Boltzmann equation in r2SCAN run on ZnInAsSe (Pmn21, #31), temperature: 300 finished: direction-averaged lattice contribution to the thermal conductivity at 300 K from Boltzmann transport theory at the r2SCAN level = 9.92 W/(m K), κ_lat along the lowest-conductivity axis (T = 300 K, BTE, r²SCAN) = 9.29 W/(m K), lattice thermal conductivity anisotropy ratio κ_max/κ_min at 300 K (BTE, r2SCAN) = 1.11, mean phonon Γ/ω (r2SCAN, 300 K) = 1.2 %
Boltzmann equation in r2SCAN+D4 run on BiGeTe3 (R-3, #148), temperature: 300 finished: direction-averaged lattice contribution to the thermal conductivity at 300 K from Boltzmann transport theory at the r2SCAN level = 2.03 W/(m K), lattice thermal conductivity along the least conductive direction at 300 K (dispersion-corrected r2SCAN) = 0.718 W/(m K), lattice thermal conductivity anisotropy ratio κ_max/κ_min at 300 K (BTE, r2SCAN) = 3.74, mode-averaged phonon linewidth normalized by frequency at 300 K in r2SCAN with van der Waals corrections = 1.7 %, ratio of coherence conductivity κc to total lattice thermal conductivity κL at 300 K (BTE with the r2SCAN functional) = 3.97 %
Boltzmann equation in r2SCAN+rVV10 run on rhodium tin sulfide (RhSnS) (P21/c, #14), temperature: 300, grain: 50 finished: direction-averaged lattice contribution to the thermal conductivity at 300 K from Boltzmann transport theory at the r2SCAN level = 15.64 W/(m K), κ_lat along the lowest-conductivity axis (T = 300 K, BTE, r²SCAN) = 14.90 W/(m K), lattice thermal conductivity anisotropy ratio κ_max/κ_min at 300 K (BTE, r2SCAN) = 1.12, average phonon linewidth-to-frequency ratio at 300 K from the Boltzmann transport equation with r2SCAN = 0.62 %, ratio of coherence conductivity κc to total lattice thermal conductivity κL at 300 K (BTE with the r2SCAN functional) = 0.60 %, r2SCAN-BTE mean phonon thermal conductivity κph at 300 K with 50 nm grains = 5.06 W/(m K)
Boltzmann equation in r2SCAN run on Cu2CdSiTe2Se2 (C2, #5), temperature: 300 finished: direction-averaged lattice contribution to the thermal conductivity at 300 K from Boltzmann transport theory at the r2SCAN level = 3.35 W/(m K), κ_lat along the lowest-conductivity axis (T = 300 K, BTE, r²SCAN) = 3.01 W/(m K), lattice thermal conductivity anisotropy ratio κ_max/κ_min at 300 K (BTE, r2SCAN) = 1.17, average phonon linewidth-to-frequency ratio at 300 K from the Boltzmann transport equation with r2SCAN = 2.56 %, ratio of coherence conductivity κc to total lattice thermal conductivity κL at 300 K (BTE with the r2SCAN functional) = 2.54 %
Boltzmann equation in r2SCAN+rVV10 run on silver gallium telluride (Ag2GaTe3) (Imm2, #44), temperature: 300 (remark: without scattering by electrons; metallic, and in good metals electrons carry most of the heat; the lattice part leaves out scattering by electrons, so may be too high) finished: direction-averaged lattice contribution to the thermal conductivity at 300 K from Boltzmann transport theory at the r2SCAN level = 1.48 W/(m K), lattice thermal conductivity along the least conductive direction at 300 K (dispersion-corrected r2SCAN) = 1.37 W/(m K), lattice thermal conductivity anisotropy κ_max/κ_min at 300 K (dispersion-corrected r2SCAN) = 1.16
Boltzmann equation in r2SCAN+D4 run on Bi10Se3 (R-3m) (remark: without scattering by electrons; metallic, and in good metals electrons carry most of the heat; the lattice part leaves out scattering by electrons, so may be too high) finished: direction-averaged lattice contribution to the thermal conductivity at 300 K from Boltzmann transport theory at the r2SCAN level = 1.24 W/(m K)
Boltzmann equation in r2SCAN+rVV10 run on cesium magnesium phosphide (CsMgP) (P4/nmm, #129), temperature: 300 finished: direction-averaged lattice contribution to the thermal conductivity at 300 K from Boltzmann transport theory at the r2SCAN level = 3.53 W/(m K), κ_lat along the lowest-conductivity axis (T = 300 K, BTE, r²SCAN) = 1.51 W/(m K), lattice thermal conductivity anisotropy ratio κ_max/κ_min at 300 K (BTE, r2SCAN) = 3.01, average phonon linewidth-to-frequency ratio at 300 K from the Boltzmann transport equation with r2SCAN = 1.52 %, ratio of coherence conductivity κc to total lattice thermal conductivity κL at 300 K (BTE with the r2SCAN functional) = 1.86 %
Boltzmann equation in r2SCAN run on scandium indium telluride (ScInTe3) (Pnma, #62), temperature: 300, grain: 20 finished: direction-averaged lattice contribution to the thermal conductivity at 300 K from Boltzmann transport theory at the r2SCAN level = 1.72 W/(m K), κ_lat along the lowest-conductivity axis (T = 300 K, BTE, r²SCAN) = 0.80 W/(m K), lattice thermal conductivity anisotropy ratio κ_max/κ_min at 300 K (BTE, r2SCAN) = 4.30, average phonon linewidth-to-frequency ratio at 300 K from the Boltzmann transport equation with r2SCAN = 2.66 %, ratio of coherence conductivity κc to total lattice thermal conductivity κL at 300 K (BTE with the r2SCAN functional) = 5.83 %, direction-averaged κL (r2SCAN, 300 K, 20 nm grains) = 0.761 W/(m K)
Boltzmann equation in r2SCAN run on ordered Mg0.8Zn0.2Se (P21, #4), temperature: 300 finished: direction-averaged lattice contribution to the thermal conductivity at 300 K from Boltzmann transport theory at the r2SCAN level = 12.37 W/(m K), κ_lat along the lowest-conductivity axis (T = 300 K, BTE, r²SCAN) = 11.57 W/(m K), lattice thermal conductivity anisotropy ratio κ_max/κ_min at 300 K (BTE, r2SCAN) = 1.15, average phonon linewidth-to-frequency ratio at 300 K from the Boltzmann transport equation with r2SCAN = 0.85 %, ratio of coherence conductivity κc to total lattice thermal conductivity κL at 300 K (BTE with the r2SCAN functional) = 1.57 %
Boltzmann equation in r2SCAN run on lanthanum vanadium nitride (LaVN3) (C2/m, #12), temperature: 300, grain: 20 finished: direction-averaged lattice contribution to the thermal conductivity at 300 K from Boltzmann transport theory at the r2SCAN level = 2.05 W/(m K), κ_lat along the lowest-conductivity axis (T = 300 K, BTE, r²SCAN) = 1.71 W/(m K), lattice thermal conductivity anisotropy ratio κ_max/κ_min at 300 K (BTE, r2SCAN) = 1.41, average phonon linewidth-to-frequency ratio at 300 K from the Boltzmann transport equation with r2SCAN = 6.89 %, ratio of coherence conductivity κc to total lattice thermal conductivity κL at 300 K (BTE with the r2SCAN functional) = 22.35 %, direction-averaged κL (r2SCAN, 300 K, 20 nm grains) = 1.43 W/(m K)
Boltzmann equation in r2SCAN run on HfZr2N4 (Pnma), temperature: 300 finished: direction-averaged lattice contribution to the thermal conductivity at 300 K from Boltzmann transport theory at the r2SCAN level = 5.08 W/(m K), κ_lat along the lowest-conductivity axis (T = 300 K, BTE, r²SCAN) = 2.55 W/(m K), lattice thermal conductivity anisotropy ratio κ_max/κ_min at 300 K (BTE, r2SCAN) = 3.71, mean phonon Γ/ω (r2SCAN, 300 K) = 2.8 %, proportion of the phonon thermal conductivity due to interband tunnelling at 300 K in r2SCAN = 11.5 %
Boltzmann equation in r2SCAN run on cesium erbium cadmium telluride (CsErCdTe3) (Cmcm, #63), temperature: 300 finished: direction-averaged lattice contribution to the thermal conductivity at 300 K from Boltzmann transport theory at the r2SCAN level = 0.82 W/(m K), κ_lat along the lowest-conductivity axis (T = 300 K, BTE, r²SCAN) = 0.32 W/(m K), lattice thermal conductivity anisotropy ratio κ_max/κ_min at 300 K (BTE, r2SCAN) = 4.05, average phonon linewidth-to-frequency ratio at 300 K from the Boltzmann transport equation with r2SCAN = 2.44 %, ratio of coherence conductivity κc to total lattice thermal conductivity κL at 300 K (BTE with the r2SCAN functional) = 8.30 %
Boltzmann equation in r2SCAN run on m-LaVO4, temperature: 300 finished: direction-averaged lattice contribution to the thermal conductivity at 300 K from Boltzmann transport theory at the r2SCAN level = 2.20 W/(m K), κ_lat along the lowest-conductivity axis (T = 300 K, BTE, r²SCAN) = 1.94 W/(m K), lattice thermal conductivity anisotropy ratio κ_max/κ_min at 300 K (BTE, r2SCAN) = 1.32, mean phonon Γ/ω (r2SCAN, 300 K) = 3.1 %, ratio of coherence conductivity κc to total lattice thermal conductivity κL at 300 K (BTE with the r2SCAN functional) = 19.46 %
Boltzmann equation in r2SCAN run on silver zinc indium telluride (AgZnInTe3) (I-42d, #122), temperature: 300 finished: direction-averaged lattice contribution to the thermal conductivity at 300 K from Boltzmann transport theory at the r2SCAN level = 2.20 W/(m K), minimum over directions of the r2SCAN lattice thermal conductivity (LTC) at 300 K = 1.90 W/(m K), r2SCAN anisotropy ratio (max/min) of the lattice thermal conductivity κL at 300 K = 1.24, mean phonon Γ/ω (r2SCAN, 300 K) = 2.5 %, ratio of coherence conductivity κc to total lattice thermal conductivity κL at 300 K (BTE with the r2SCAN functional) = 6.76 %
Boltzmann equation in r2SCAN run on SrGeSe2 (P21/c, #14), temperature: 300, grain: 20 finished: direction-averaged lattice contribution to the thermal conductivity at 300 K from Boltzmann transport theory at the r2SCAN level = 0.84 W/(m K), κ_lat along the lowest-conductivity axis (T = 300 K, BTE, r²SCAN) = 0.70 W/(m K), lattice thermal conductivity anisotropy ratio κ_max/κ_min at 300 K (BTE, r2SCAN) = 1.46, average phonon linewidth-to-frequency ratio at 300 K from the Boltzmann transport equation with r2SCAN = 7.34 %, ratio of coherence conductivity κc to total lattice thermal conductivity κL at 300 K (BTE with the r2SCAN functional) = 27.20 %, direction-averaged κL (r2SCAN, 300 K, 20 nm grains) = 0.641 W/(m K)
Boltzmann equation in r2SCAN run on ScAlCO (R-3m, #166), temperature: 300, grain: 20 finished: direction-averaged lattice contribution to the thermal conductivity at 300 K from Boltzmann transport theory at the r2SCAN level = 17.28 W/(m K), κ_lat along the lowest-conductivity axis (T = 300 K, BTE, r²SCAN) = 16.88 W/(m K), lattice thermal conductivity anisotropy ratio κ_max/κ_min at 300 K (BTE, r2SCAN) = 1.04, average phonon linewidth-to-frequency ratio at 300 K from the Boltzmann transport equation with r2SCAN = 2.11 %, ratio of coherence conductivity κc to total lattice thermal conductivity κL at 300 K (BTE with the r2SCAN functional) = 1.80 %, direction-averaged κL (r2SCAN, 300 K, 20 nm grains) = 5.99 W/(m K)